Computed values

crystal  case  method  remark  result
initially bare Si(100), with buckled dimers (p(2×2)), then modified (added F: 8.5 per nm²)  recoil ejection of SiF2 from the surface, kick along the outward normal to the group SiF2 as a whole, which has 2 Si-Si bonds to the surface and whose Si lies 1.49 Å below the highest atom, 1.18 nm² cell at 0 K, one trajectory after a recoil of 5.12 eV  r2SCAN molecular dynamics  may be off, as the trajectory didn't conserve energy well  force pulling the SiF2 fragment back toward the surface at 14.58 fs 2.78 eV/Å; force pulling the SiF2 fragment back toward the surface at 29.42 fs 3.25 eV/Å; force pulling the SiF2 fragment back toward the surface at 50.17 fs 3.18 eV/Å; force pulling the SiF2 fragment back toward the surface at 262.66 fs -0.22 eV/Å; force pulling the SiF2 fragment back toward the surface at 377.07 fs 0.02 eV/Å; force pulling the SiF2 fragment back toward the surface at 465.34 fs -0.04 eV/Å
slab of Si0.5Ge0.5(100)-(2×1) with each dimer atom capped by a single H and HF subsequently added at an areal density of 1.6 nm⁻²  recoil ejection of SiF2 from the surface, kick along the outward normal to the group SiF2 as a whole, which has 1 Si-Si and 1 Si-Ge bonds to the surface and whose Si lies 1.45 Å below the highest atom, 1.22 nm² cell at 0 K, one trajectory after a recoil of 4.909 eV  r2SCAN molecular dynamics  -  force pulling the SiF2 fragment back toward the surface at 14.8 fs 2.79 eV/Å; force pulling the SiF2 fragment back toward the surface at 29.8 fs 3.29 eV/Å; force pulling the SiF2 fragment back toward the surface at 52.3 fs 2.96 eV/Å; force pulling the SiF2 fragment back toward the surface at 107.8 fs 0.51 eV/Å; force pulling the SiF2 fragment back toward the surface at 236.8 fs -0.06 eV/Å; force pulling the SiF2 fragment back toward the surface at 341.8 fs 0.04 eV/Å